Simulation summary

CH2CHCH2 adsorbed on Si-terminated MnP-type RhSi(011) (axes b < a < c) precovered with 6.3 Cl per nm², 1.58 nm² cell / RPBE//rev-vdW-DF2 (remark: the same calculation in rev-vdW-DF2 missed its lab check on clean surfaces) / energy of formation from CH4(g) and H2(g): 4.41 eV / ΔE_ads relative to the clean surface (positive = weaker adsorption): 1.36 eV
rearranged form of amorphous Al2O3 with F, recoil ejection of O from the surface, kick along the outward normal to the O atom, which has 3 O-Al bonds to the surface and lies 1.41 Å below the highest atom, 1.11 nm² cell at 0 K, one trajectory after a recoil of 12.66 eV / r²SCAN molecular dynamics (remark: a learned potential made the glass) / restoring force on O at 4.42 fs: 4.32 eV/Å / restoring force on O at 9.28 fs: 7.31 eV/Å / restoring force on O at 14.21 fs: 7.13 eV/Å / restoring force on O at 22.33 fs: 1.65 eV/Å / restoring force on O at 32.73 fs: 1.26 eV/Å / restoring force on O at 44.97 fs: 0.70 eV/Å
non-crystalline TiSi2O6, one HCl molecule, at rest in the lowest-energy site of one cell, centered 3.12 Å from the nearest atom of the pristine glass, shortest contact H–O 2.18 Å / r²SCAN+rVV10 (remark: a learned potential made the glass; bonds of the glass change; for the intact gas, which may also react with the glass; counted from a lower form of the glass) / total Bader charge of the molecule: 0.01 e / bond length of the molecule: 1.291 Å / max. atomic displ. (host atoms): 0.56 Å / strain energy of the glass network: 0.05 eV
I adatom on Rh(111) precovered with 3.0 CH2CHCH2 per nm², simulation cell of 1.01 nm² in the surface plane / RPBE//rev-vdW-DF2 (remark: the same calculation in rev-vdW-DF2 missed its lab check on clean surfaces) / adsorption energy ΔE_ads (exothermic negative): -2.26 eV / ΔE_ads relative to the clean surface (positive = weaker adsorption): 0.39 eV
OCH3-functionalized α-cristobalite SiO2(101) (4.9 groups/nm²), surface C atom (bonded to 3 H, and to C of the adsorbate; 0.2 Å above the adsorbate-free surface's top heavy atom) beside reacted CO (turned into C2H3O (with CH3 from the slab, on O)), adsorbate coverage of 0.61 per nm² / HSE06 ΔSCF on r²SCAN+rVV10 geometries (remark: its lab check passed, but had no case like this; other products may be lower) / EB(C 1s) (adsorbate-free surface E_vac = 0, calibrated to one experimental line): 289.91 eV
ordered Mg0.125Zn0.875Se (F-43m), C_Mg defect, ordered alloy / DD-RSH-CAM / emission linewidth at 300 K for electron capture by the +2 charge state: 0.46 eV
interstitial F atom beneath the NiAl(100) surface with Al termination, F areal density 1.5 nm⁻², energetically preferred site in the top 2.15 Å of the solid / rev-vdW-DF2 / lowest of three vibrational eigenfrequencies with only the F atom free to move: 173 cm-1 / ν_mid(F) (middle of 3 modes, fixed host): 269 cm-1 / frequency ν of the stiffest of the three localized F modes with the host held fixed: 340 cm-1
manganese-containing [1-10] symmetric tilt boundary Σ11(332) in bcc molybdenum, solute in place of Mo, solute density per area 4.3 nm⁻² / r²SCAN + Landauer transport (remark: this method missed its lab check on pure metals' clean boundaries; what a magnetic solute adds depends strongly on the functional; the functionals differ on the solute's moment; may not be converged) / spin-up resistance-area product: 1.73 fΩ m² / spin-down resistance-area product: 1.64 fΩ m²
MgAl2O4 spinel (Fd-3m), Zn_i defect / HSE06 (remark: a lower state may be missing; a charge may not be stable; the host's gap may be too narrow; this method missed its lab check) / E(0/-2) - E_VBM: 6.95 eV / E_CBM - E(0/-2): 0.23 eV
bare β-Si3N4(0001), reaction SiH(NMe2)3 → SiH(NMe2)2* + NMe2* (dissociative adsorption), 1.50 nm² cell / rev-vdW-DF2//r²SCAN+rVV10 (remark: r2SCAN+rVV10 missed its lab check on barriers; a higher saddle may lie on the way) / intrinsic activation energy (adsorbed state to transition state): 1.11 eV / ΔETS (vs. separated reactants): -2.52 eV / reverse activation energy: 0.02 eV
the aqueous conversion of [Cu(C5H7O2)2(H2O)2] (octahedral, doublet, ligand bound by 4 carbonyl O) to [Cu(C5H7O2)2(H2O)] (square pyramidal, doublet, ligand bound by 4 carbonyl O), balanced by liquid water; ligand, in any protonation state: acetylacetonate / PBE0-D3(BJ)/SMD//B3LYP-D4 with no outer waters (remark: not checked against measurements) / standard ΔG at 25 °C: -9.6 kJ/mol
Au(111) surface, no adsorbates or surface termination groups, reaction NH3 → NH2* + H* (dissociative adsorption), 1.16 nm² slab cell / r²SCAN+rVV10 (remark: not checked against measurements) / E_ads of the unreacted molecule (negative = bound): -0.67 eV / reaction energy from separated reactants to product: 1.27 eV / energy of the product at the best site found, relative to the separated reactants: 0.76 eV